Computed values

Formula & System & Theory & Remark & Result \\
\hline
InGaZnO$_{4}$ in the amorphous phase & O atom (neighbours Ga at 1.85 Å (which has 4 O), Ga at 1.86 Å (4 O), In at 2.13 Å (4 O); 2.95 Å from the defect) at an O vacancy (charge 0; the missing O was bonded to 3 In and 1 Ga; nearest metals In at 1.5 Å, In at 2.1 Å, Ga at 2.5 Å, In at 2.8 Å and Ga at 3.5 Å) & LAK ΔSCF on r2SCAN geometries & not checked against measurements; a learned potential made the glass & core-level O 1s binding-energy shift (relative to its element's mean in the defect-free film) 0.37 eV \\
(101) face of alpha-cristobalite SiO$_{2}$ with 2.4 O-bound trimethylsilyl groups and 2.4 OH groups per square nanometre & O atom (in C3H6O; bonded to C, and to Si of the surface) of reacted acetone (turned into C4H9O (with CH3 from the slab, on Si)), coverage 0.61 per nm² & HSE06 ΔSCF on r2SCAN+rVV10 geometries & not checked against measurements; one of several forms of this termination; other products may be lower & core-level O 1s binding-energy shift (relative to O bonded to C in gaseous acetone) -1.57 eV \\